HfTaN2 [No. 187]; revPBE; density of states N(E) averaged over approximately EF ± 0.2 eV 0.332 states/eV per atom